Relaxed structures from a DFT study of these cases:
- a Ge vacancy with added 3 H near the interface of pseudomorphic Si0.5Ge0.5 on Si(001)
- a Ge vacancy near the interface of pseudomorphic Si0.5Ge0.5 on Si(001)

They can include metastable forms and reference structures, such as a clean host or a free molecule. Learned potentials proposed many of the starting structures, and made any amorphous part.

A periodic cell (Ge59H3Si180, charge +1), relaxed in r2SCAN:
242
Lattice="12.174 0 0 0 12.174 0 0 0 33.1968" pbc="T T T"
Ge 7.912 0.599 0.696
Si 11.592 1.822 0.681
Si 3.048 3.027 0.737
Si 6.678 4.27 0.679
Ge 10.348 5.474 0.674
Ge 1.837 6.674 0.722
Si 5.469 7.968 0.695
Ge 9.121 9.164 0.706
Ge 0.631 10.314 0.706
Si 4.271 11.576 0.731
Ge 0.032 0.026 2.113
Si 3.661 1.215 2.114
Ge 7.257 2.457 2.111
Ge 11.003 3.633 2.103
Si 2.421 4.823 2.116
Ge 6.082 6.115 2.058
Ge 9.791 7.321 2.132
Si 1.234 8.502 2.127
Si 4.899 9.768 2.099
Si 8.489 10.965 2.125
Si 1.872 0.622 3.511
Si 5.455 1.797 3.518
Ge 9.134 3.047 3.52
Si 0.633 4.263 3.521
Ge 4.239 5.482 3.501
Ge 7.907 6.736 3.528
Si 11.642 7.884 3.517
Ge 3.064 9.154 3.507
Si 6.693 10.367 3.507
Ge 10.325 11.562 3.505
Si 6.1 0.004 4.894
Ge 1.234 2.434 4.938
Ge 4.875 3.627 4.94
Si 0.033 6.072 4.886
Si 3.657 7.313 4.898
Si 7.297 8.572 4.895
Ge 11.001 9.709 4.899
Si 2.48 11.014 4.896
Ge 9.736 1.218 4.985
Ge 8.505 4.878 4.96
Si 7.867 0.625 6.326
Ge 10.402 5.486 6.339
Ge 1.856 6.666 6.305
Ge 5.484 7.912 6.284
Ge 9.132 9.104 6.317
Ge 0.656 10.431 6.315
Si 4.287 11.599 6.262
Si 11.588 1.821 6.365
Si 3.05 3.061 6.356
Si 6.699 4.226 6.351
Ge 3.691 1.217 7.719
Si 7.282 2.424 7.714
Si 11.005 3.635 7.712
Si 2.477 4.856 7.738
Ge 6.092 6.061 7.742
Si 9.728 7.29 7.743
Ge 1.222 8.543 7.713
Ge 4.869 9.787 7.692
Ge 8.569 11.002 7.724
Si 0.023 0.044 7.77
Si 1.861 0.605 9.117
Si 5.506 1.868 9.137
Ge 9.152 3.031 9.076
Ge 0.643 4.241 9.142
Si 4.261 5.446 9.141
Si 7.929 6.708 9.111
Ge 11.542 7.932 9.141
Ge 6.714 10.381 9.141
Si 10.401 11.569 9.143
Ge 3.05 9.159 9.163
Si 1.319 2.397 10.511
Si 4.866 3.647 10.524
Ge 8.525 4.887 10.501
Si 0.052 6.109 10.508
Si 10.926 9.761 10.542
Si 2.424 11.001 10.525
Ge 6.134 0.076 10.571
Ge 9.765 1.212 10.558
Ge 3.676 7.271 10.562
Ge 7.32 8.509 10.552
Ge 11.71 1.737 11.917
Si 3.084 3.023 11.929
Ge 10.377 5.605 11.879
Si 1.823 6.654 11.931
Si 9.121 9.213 11.946
Ge 0.604 10.349 11.919
Ge 4.237 11.605 11.939
Si 7.962 0.641 12.009
Ge 6.693 4.232 11.952
Si 5.496 7.892 11.955
H 11.498 2.94 12.841
H 10.804 4.492 12.822
Si 3.682 1.257 13.349
Si 2.417 4.833 13.285
Ge 1.22 8.476 13.326
Ge 4.892 9.729 13.331
Si 7.385 2.449 13.374
Ge 6.04 6.078 13.393
Ge 9.661 7.373 13.35
Si 8.562 10.997 13.353
Si 0.009 12.121 13.383
H 10.359 3.467 14.28
Ge 1.856 0.594 14.726
Ge 5.519 1.837 14.769
Si 4.186 5.441 14.791
Si 7.886 6.662 14.79
Ge 11.525 7.964 14.778
Ge 3.06 9.079 14.777
Ge 6.734 10.382 14.762
Si 10.361 11.562 14.754
Si 9.072 3.053 14.905
Si 0.793 4.315 14.868
Si 6.082 0 16.194
Ge 9.702 1.178 16.202
Ge 1.192 2.416 16.185
Si 4.846 3.659 16.165
Si 8.463 4.881 16.208
Ge 12.119 6.079 16.174
Si 3.63 7.247 16.18
Ge 7.3 8.494 16.185
Si 10.932 9.787 16.186
Ge 2.441 10.939 16.203
Si 7.868 0.575 17.593
Si 11.532 1.818 17.597
Si 3.071 3.048 17.574
Si 6.648 4.272 17.563
Si 10.289 5.452 17.582
Si 1.832 6.687 17.575
Si 5.437 7.887 17.56
Si 9.14 9.136 17.568
Si 0.57 10.351 17.567
Si 4.282 11.563 17.573
Si 3.648 1.206 18.929
Si 7.278 2.434 18.916
Si 10.928 3.644 18.941
Si 2.417 4.858 18.929
Si 6.056 6.084 18.936
Si 9.731 7.305 18.925
Si 1.188 8.52 18.919
Si 4.855 9.722 18.922
Si 8.5 10.936 18.944
Si 12.161 12.169 18.94
Si 1.817 0.605 20.289
Si 5.466 1.827 20.292
Si 9.1 3.035 20.292
Si 0.59 4.253 20.29
Si 4.242 5.474 20.301
Si 7.897 6.693 20.282
Si 11.552 7.902 20.292
Si 3.024 9.126 20.279
Si 6.677 10.323 20.295
Si 10.328 11.561 20.293
Si 1.204 2.429 21.648
Si 8.505 4.868 21.645
Si 3.63 7.305 21.648
Si 10.943 9.733 21.647
Si 2.42 10.951 21.646
Si 6.073 12.163 21.643
Si 9.719 1.212 21.651
Si 4.854 3.647 21.655
Si 12.163 6.08 21.652
Si 7.29 8.508 21.656
Si 7.896 0.6 23.008
Si 11.55 1.823 23.006
Si 3.028 3.04 23.011
Si 6.684 4.259 23.01
Si 10.334 5.473 23.006
Si 1.812 6.693 23.012
Si 5.463 7.904 23.009
Si 9.12 9.123 23.009
Si 0.594 10.344 23.007
Si 4.248 11.559 23.004
Si 3.64 1.213 24.364
Si 7.294 2.429 24.366
Si 10.946 3.649 24.367
Si 2.425 4.867 24.37
Si 6.074 6.082 24.371
Si 9.731 7.299 24.369
Si 1.204 8.521 24.369
Si 4.859 9.735 24.365
Si 8.511 10.95 24.368
Si 12.161 12.172 24.366
Si 1.815 0.609 25.724
Si 5.468 1.821 25.723
Si 9.122 3.038 25.726
Si 0.598 4.262 25.727
Si 4.251 5.472 25.729
Si 7.905 6.69 25.727
Si 11.555 7.912 25.73
Si 3.034 9.128 25.723
Si 6.685 10.341 25.725
Si 10.337 11.563 25.727
Si 9.733 1.215 27.089
Si 1.212 2.438 27.084
Si 4.865 3.646 27.086
Si 8.516 4.863 27.087
Si 12.167 6.088 27.09
Si 3.643 7.302 27.082
Si 7.298 8.517 27.085
Si 10.948 9.739 27.089
Si 2.429 10.957 27.08
Si 6.079 12.171 27.082
Si 7.904 0.606 28.444
Si 11.564 1.826 28.445
Si 3.04 3.044 28.445
Si 6.691 4.253 28.447
Si 10.342 5.475 28.447
Si 1.822 6.699 28.447
Si 5.471 7.905 28.439
Si 9.121 9.131 28.448
Si 0.607 10.352 28.441
Si 4.254 11.565 28.44
Si 0.01 0.004 29.804
Si 3.649 1.218 29.802
Si 7.298 2.427 29.811
Si 10.959 3.651 29.807
Si 2.439 4.874 29.805
Si 6.079 6.081 29.802
Si 9.729 7.302 29.804
Si 1.217 8.531 29.803
Si 4.867 9.735 29.792
Si 8.517 10.961 29.807
Si 1.837 0.607 31.175
Si 5.465 1.828 31.171
Si 9.131 3.037 31.161
Si 0.62 4.255 31.162
Si 4.26 5.481 31.175
Si 7.899 6.695 31.162
Si 11.562 7.918 31.151
Si 3.049 9.134 31.162
Si 6.684 10.349 31.156
Si 10.355 11.573 31.153
Si 9.769 1.223 32.523
Si 1.24 2.437 32.537
Si 4.85 3.651 32.542
Si 8.489 4.856 32.509
Si 0.01 6.093 32.492
Si 3.671 7.32 32.526
Si 7.282 8.524 32.516
Si 10.959 9.748 32.501
Si 2.475 10.96 32.533
Si 6.059 12.166 32.518

A periodic cell (Ge59H3Si180, charge +1), relaxed in r2SCAN:
242
Lattice="12.174 0 0 0 12.174 0 0 0 33.1968" pbc="T T T"
Ge 7.904 0.592 0.697
Si 11.584 1.815 0.682
Si 3.038 3.018 0.737
Si 6.668 4.26 0.677
Ge 10.34 5.467 0.673
Ge 1.828 6.667 0.72
Si 5.459 7.96 0.694
Ge 9.112 9.158 0.706
Ge 0.621 10.308 0.704
Si 4.262 11.568 0.731
Ge 0.017 0.016 2.114
Si 3.643 1.201 2.116
Ge 7.242 2.447 2.112
Ge 10.988 3.624 2.103
Si 2.405 4.812 2.114
Ge 6.064 6.102 2.054
Ge 9.777 7.311 2.129
Si 1.217 8.493 2.122
Si 4.884 9.757 2.098
Si 8.474 10.956 2.127
Si 1.853 0.606 3.517
Si 5.435 1.786 3.518
Ge 9.118 3.037 3.52
Si 0.617 4.253 3.52
Ge 4.218 5.471 3.499
Ge 7.888 6.721 3.521
Si 11.625 7.873 3.515
Ge 3.044 9.144 3.503
Si 6.675 10.356 3.507
Ge 10.31 11.552 3.505
Ge 1.213 2.421 4.938
Ge 4.849 3.614 4.939
Si 0.01 6.059 4.884
Si 3.627 7.301 4.893
Si 7.272 8.551 4.886
Ge 10.981 9.693 4.898
Si 2.454 10.991 4.904
Si 6.072 12.163 4.894
Ge 9.713 1.205 4.986
Ge 8.484 4.866 4.958
Si 7.838 0.61 6.32
Si 6.671 4.215 6.344
Ge 10.38 5.471 6.339
Ge 1.827 6.653 6.308
Ge 5.452 7.902 6.273
Ge 9.109 9.077 6.304
Ge 0.631 10.4 6.329
Si 4.258 11.586 6.267
Si 11.566 1.807 6.364
Si 3.023 3.05 6.36
Ge 3.655 1.205 7.725
Si 7.25 2.41 7.707
Si 10.979 3.618 7.711
Si 2.444 4.844 7.741
Ge 6.049 6.052 7.727
Si 9.705 7.272 7.746
Ge 1.181 8.505 7.741
Ge 4.835 9.767 7.691
Ge 8.532 10.968 7.699
Si -0.001 0.025 7.766
Si 1.823 0.598 9.132
Si 5.471 1.863 9.135
Ge 9.116 3.014 9.062
Si 4.224 5.441 9.14
Si 7.88 6.709 9.083
Ge 6.686 10.363 9.133
Si 10.367 11.519 9.102
Ge 0.609 4.223 9.152
Ge 11.504 7.874 9.19
Ge 3.019 9.138 9.171
Ge 9.726 1.152 10.494
Si 1.272 2.389 10.533
Si 4.806 3.637 10.522
Ge 8.468 4.888 10.459
Si 10.907 9.745 10.542
Si 2.399 10.987 10.524
Ge 6.098 0.058 10.557
Si 0.006 6.037 10.579
Ge 3.634 7.25 10.577
Ge 7.293 8.496 10.553
Ge 11.616 1.703 11.88
Ge 6.637 4.254 11.923
Ge 10.26 5.557 11.908
Si 9.105 9.207 11.94
Ge 0.589 10.344 11.925
Ge 4.213 11.598 11.937
Si 7.94 0.61 11.973
Si 3.029 3.039 11.951
Si 1.794 6.619 11.971
Si 5.469 7.885 11.956
H 11.167 2.879 12.727
H 10.381 4.392 12.896
Si 3.668 1.261 13.333
Si 7.359 2.448 13.296
Ge 1.212 8.474 13.334
Ge 4.88 9.728 13.331
Si 8.556 10.995 13.345
Si 2.378 4.822 13.36
Ge 6.023 6.082 13.405
Ge 9.664 7.384 13.358
Si 0.013 12.136 13.373
H 11.544 3.838 14.275
Ge 1.852 0.625 14.745
Si 10.372 11.552 14.735
Ge 5.506 1.848 14.779
Si 4.175 5.448 14.786
Si 7.88 6.69 14.772
Ge 11.535 7.949 14.796
Ge 3.059 9.078 14.784
Ge 6.735 10.381 14.755
Si 8.921 3.022 14.906
Si 0.654 4.281 14.883
Ge 9.784 1.214 16.147
Si 6.109 0.011 16.18
Ge 1.268 2.452 16.234
Si 4.877 3.687 16.169
Si 8.529 4.92 16.169
Ge 0.025 6.111 16.232
Si 3.652 7.256 16.194
Ge 7.313 8.508 16.193
Si 10.952 9.79 16.184
Ge 2.456 10.954 16.195
Si 6.689 4.28 17.545
Si 7.899 0.614 17.564
Si 11.583 1.842 17.599
Si 3.113 3.056 17.599
Si 10.338 5.476 17.581
Si 1.862 6.724 17.608
Si 5.457 7.902 17.564
Si 9.162 9.149 17.565
Si 0.593 10.363 17.568
Si 4.303 11.58 17.57
Si 0.006 0.006 18.938
Si 3.691 1.221 18.94
Si 7.316 2.455 18.908
Si 10.953 3.661 18.942
Si 2.459 4.879 18.942
Si 6.096 6.1 18.931
Si 9.749 7.318 18.927
Si 1.225 8.549 18.939
Si 4.879 9.741 18.921
Si 8.536 10.963 18.926
Si 1.842 0.62 20.286
Si 5.504 1.836 20.298
Si 9.13 3.05 20.295
Si 0.62 4.268 20.289
Si 4.278 5.485 20.302
Si 7.924 6.709 20.287
Si 11.577 7.915 20.291
Si 3.052 9.155 20.292
Si 6.705 10.35 20.283
Si 10.354 11.574 20.296
Si 6.105 0.003 21.648
Si 1.226 2.441 21.646
Si 8.527 4.881 21.649
Si 3.662 7.32 21.647
Si 10.961 9.742 21.648
Si 9.741 1.223 21.654
Si 4.885 3.66 21.657
Si 0.011 6.092 21.651
Si 7.314 8.529 21.65
Si 2.445 10.973 21.654
Si 7.922 0.609 23.016
Si 11.572 1.833 23.006
Si 3.051 3.05 23.007
Si 6.707 4.269 23.015
Si 10.356 5.482 23.007
Si 1.837 6.704 23.007
Si 5.487 7.923 23.008
Si 9.139 9.134 23.012
Si 0.614 10.356 23.006
Si 4.272 11.577 23.008
Si 0.002 0.006 24.367
Si 3.659 1.226 24.368
Si 7.312 2.438 24.37
Si 10.963 3.657 24.368
Si 2.442 4.876 24.366
Si 6.093 6.095 24.37
Si 9.745 7.306 24.369
Si 1.221 8.529 24.366
Si 4.876 9.747 24.366
Si 8.528 10.958 24.373
Si 1.83 0.616 25.723
Si 5.484 1.831 25.727
Si 9.138 3.044 25.729
Si 0.614 4.269 25.726
Si 4.266 5.481 25.727
Si 7.92 6.697 25.73
Si 11.57 7.918 25.728
Si 3.048 9.136 25.722
Si 6.699 10.349 25.728
Si 10.352 11.568 25.731
Si 6.088 0.002 27.084
Si 9.743 1.219 27.091
Si 1.221 2.442 27.084
Si 4.875 3.654 27.087
Si 8.525 4.868 27.089
Si 0.002 6.092 27.089
Si 3.651 7.307 27.081
Si 7.306 8.522 27.087
Si 10.958 9.742 27.09
Si 2.437 10.962 27.08
Si 7.91 0.609 28.445
Si 11.572 1.829 28.445
Si 3.047 3.047 28.444
Si 6.699 4.256 28.449
Si 10.35 5.478 28.447
Si 1.829 6.701 28.446
Si 5.477 7.907 28.439
Si 9.128 9.133 28.448
Si 0.614 10.354 28.441
Si 4.26 11.567 28.441
Si 0.011 0.003 29.804
Si 3.65 1.217 29.802
Si 7.299 2.427 29.811
Si 10.96 3.65 29.807
Si 2.439 4.874 29.804
Si 6.08 6.081 29.803
Si 9.73 7.301 29.805
Si 1.218 8.531 29.802
Si 4.867 9.734 29.791
Si 8.518 10.96 29.808
Si 1.836 0.604 31.174
Si 5.464 1.825 31.171
Si 9.13 3.034 31.162
Si 0.619 4.253 31.161
Si 4.259 5.476 31.175
Si 7.898 6.693 31.163
Si 11.56 7.916 31.15
Si 3.048 9.131 31.161
Si 6.682 10.346 31.157
Si 10.354 11.572 31.153
Si 9.762 1.218 32.523
Si 1.232 2.431 32.536
Si 4.842 3.642 32.542
Si 8.482 4.851 32.509
Si 0.003 6.088 32.49
Si 3.664 7.315 32.525
Si 7.274 8.519 32.516
Si 10.951 9.743 32.5
Si 2.468 10.955 32.532
Si 6.052 12.161 32.519

A periodic cell (Ge59H3Si180, net moment 1 μB), relaxed in r2SCAN:
242
Lattice="12.174 0 0 0 12.174 0 0 0 33.1968" pbc="T T T"
Ge 7.911 0.597 0.7
Si 11.591 1.819 0.685
Si 3.047 3.025 0.739
Si 6.677 4.267 0.681
Ge 10.347 5.472 0.677
Ge 1.836 6.672 0.725
Si 5.468 7.966 0.697
Ge 9.12 9.162 0.709
Ge 0.629 10.312 0.709
Si 4.27 11.574 0.734
Ge 0.029 0.023 2.118
Si 3.659 1.212 2.117
Ge 7.256 2.455 2.115
Ge 11.001 3.63 2.108
Si 2.419 4.82 2.12
Ge 6.079 6.111 2.06
Ge 9.789 7.318 2.136
Si 1.232 8.499 2.13
Si 4.897 9.765 2.102
Si 8.487 10.963 2.13
Si 1.869 0.62 3.515
Si 5.451 1.795 3.522
Ge 9.132 3.044 3.526
Si 0.631 4.261 3.526
Ge 4.236 5.479 3.505
Ge 7.903 6.731 3.531
Si 11.639 7.882 3.522
Ge 3.061 9.151 3.511
Si 6.69 10.364 3.511
Ge 10.322 11.559 3.511
Si 6.094 0 4.898
Ge 1.231 2.431 4.944
Ge 4.871 3.623 4.945
Si 0.03 6.069 4.891
Si 3.654 7.309 4.903
Si 7.291 8.566 4.898
Ge 10.998 9.704 4.906
Si 2.476 11.01 4.901
Ge 9.732 1.215 4.992
Ge 8.503 4.875 4.966
Si 7.859 0.621 6.33
Ge 10.399 5.482 6.346
Ge 1.852 6.664 6.311
Ge 5.479 7.909 6.29
Ge 9.126 9.096 6.32
Ge 0.653 10.428 6.322
Si 4.282 11.595 6.268
Si 11.583 1.819 6.372
Si 3.046 3.059 6.362
Si 6.694 4.223 6.355
Ge 3.684 1.213 7.726
Si 7.276 2.42 7.719
Si 11.001 3.631 7.72
Si 2.473 4.853 7.745
Ge 6.088 6.058 7.748
Ge 1.219 8.539 7.721
Ge 4.862 9.783 7.7
Ge 8.559 10.992 7.723
Si 0.017 0.04 7.777
Si 9.725 7.286 7.751
Si 1.852 0.606 9.127
Si 5.497 1.868 9.144
Ge 9.143 3.026 9.078
Si 4.256 5.444 9.149
Si 7.924 6.702 9.117
Ge 6.709 10.377 9.148
Si 10.389 11.557 9.139
Ge 0.638 4.239 9.151
Ge 11.541 7.927 9.151
Ge 3.045 9.153 9.175
Ge 9.751 1.194 10.549
Si 1.312 2.396 10.524
Si 4.851 3.644 10.536
Ge 8.519 4.881 10.508
Si 0.055 6.108 10.522
Si 10.922 9.758 10.548
Si 2.415 10.998 10.532
Ge 6.122 0.071 10.576
Ge 3.67 7.264 10.576
Ge 7.318 8.505 10.56
Ge 11.685 1.726 11.902
Si 3.065 3.041 11.947
Ge 10.369 5.604 11.877
Ge 0.599 10.347 11.931
Ge 4.226 11.606 11.947
Si 7.95 0.637 12.009
Ge 6.682 4.233 11.956
Si 1.827 6.635 11.953
Si 5.496 7.888 11.963
Si 9.121 9.207 11.954
H 11.427 2.931 12.8
H 10.81 4.495 12.82
Si 2.408 4.832 13.341
Ge 1.221 8.47 13.333
Ge 4.888 9.728 13.335
Si 3.66 1.258 13.352
Si 7.359 2.441 13.377
Ge 6.05 6.082 13.408
Ge 9.678 7.373 13.362
Si 8.558 10.996 13.355
Si 0.002 12.126 13.386
H 10.311 3.46 14.231
Ge 1.836 0.612 14.74
Ge 5.497 1.837 14.771
Si 0.634 4.268 14.762
Si 4.192 5.444 14.778
Si 7.9 6.663 14.788
Ge 11.537 7.949 14.796
Ge 3.061 9.076 14.785
Ge 6.732 10.382 14.765
Si 10.356 11.563 14.756
Si 9.047 3.049 14.891
Si 6.078 0.002 16.193
Ge 9.704 1.186 16.199
Ge 1.195 2.459 16.176
Si 4.845 3.668 16.169
Si 8.472 4.881 16.209
Ge 12.159 6.056 16.174
Si 3.639 7.243 16.185
Ge 7.307 8.494 16.187
Si 10.939 9.786 16.184
Ge 2.438 10.946 16.198
Si 7.87 0.579 17.587
Si 11.545 1.825 17.581
Si 3.06 3.046 17.564
Si 6.651 4.275 17.557
Si 10.307 5.458 17.566
Si 1.827 6.692 17.572
Si 5.442 7.888 17.559
Si 9.146 9.138 17.567
Si 0.575 10.353 17.568
Si 4.281 11.567 17.573
Si 12.163 0.003 18.933
Si 3.654 1.217 18.925
Si 7.282 2.439 18.913
Si 10.933 3.647 18.932
Si 2.429 4.864 18.926
Si 6.064 6.086 18.936
Si 9.74 7.302 18.919
Si 1.202 8.523 18.92
Si 4.859 9.726 18.919
Si 8.504 10.941 18.94
Si 1.822 0.609 20.283
Si 5.471 1.827 20.29
Si 9.107 3.039 20.285
Si 0.597 4.257 20.281
Si 4.245 5.476 20.297
Si 7.906 6.696 20.279
Si 11.56 7.905 20.287
Si 3.029 9.134 20.281
Si 6.681 10.326 20.293
Si 10.334 11.565 20.289
Si 9.723 1.215 21.648
Si 1.208 2.433 21.643
Si 8.511 4.87 21.642
Si 12.169 6.081 21.647
Si 3.638 7.308 21.646
Si 10.948 9.735 21.643
Si 2.427 10.958 21.646
Si 6.079 12.167 21.642
Si 4.86 3.65 21.653
Si 7.296 8.51 21.654
Si 7.902 0.601 23.007
Si 11.555 1.825 23.002
Si 3.032 3.042 23.006
Si 6.689 4.261 23.008
Si 10.34 5.474 23.003
Si 1.817 6.695 23.008
Si 5.468 7.907 23.008
Si 9.125 9.125 23.007
Si 0.599 10.347 23.003
Si 4.254 11.564 23.004
Si 12.165 0 24.364
Si 3.645 1.216 24.364
Si 7.299 2.431 24.364
Si 10.95 3.651 24.365
Si 2.428 4.869 24.367
Si 6.079 6.084 24.37
Si 9.735 7.3 24.367
Si 1.208 8.522 24.366
Si 4.864 9.737 24.363
Si 8.516 10.952 24.367
Si 1.819 0.61 25.722
Si 5.473 1.824 25.723
Si 9.126 3.039 25.725
Si 0.602 4.263 25.726
Si 4.255 5.473 25.727
Si 7.909 6.691 25.727
Si 11.559 7.913 25.728
Si 3.037 9.13 25.722
Si 6.689 10.343 25.725
Si 10.341 11.563 25.727
Si 9.736 1.216 27.089
Si 1.215 2.438 27.084
Si 4.868 3.648 27.086
Si 8.519 4.864 27.087
Si 12.17 6.088 27.089
Si 3.646 7.303 27.081
Si 7.3 8.518 27.085
Si 10.951 9.74 27.089
Si 2.431 10.958 27.079
Si 6.082 12.171 27.082
Si 7.906 0.606 28.444
Si 11.567 1.826 28.445
Si 3.042 3.044 28.445
Si 6.694 4.254 28.448
Si 10.345 5.475 28.448
Si 1.824 6.699 28.447
Si 5.472 7.905 28.439
Si 9.123 9.131 28.448
Si 0.609 10.352 28.441
Si 4.256 11.565 28.44
Si 0.011 0.003 29.805
Si 3.65 1.217 29.803
Si 7.299 2.427 29.812
Si 10.96 3.65 29.808
Si 2.44 4.873 29.805
Si 6.08 6.081 29.803
Si 9.73 7.302 29.805
Si 1.218 8.531 29.803
Si 4.867 9.734 29.792
Si 8.518 10.96 29.808
Si 1.837 0.605 31.176
Si 5.466 1.827 31.172
Si 9.132 3.036 31.163
Si 0.621 4.254 31.163
Si 4.261 5.479 31.176
Si 7.9 6.695 31.164
Si 11.562 7.917 31.152
Si 3.05 9.133 31.163
Si 6.684 10.348 31.158
Si 10.356 11.572 31.155
Si 9.769 1.221 32.525
Si 1.239 2.435 32.539
Si 4.85 3.648 32.544
Si 8.489 4.854 32.511
Si 0.009 6.091 32.494
Si 3.671 7.318 32.528
Si 7.281 8.523 32.518
Si 10.958 9.746 32.504
Si 2.474 10.958 32.535
Si 6.059 12.164 32.52
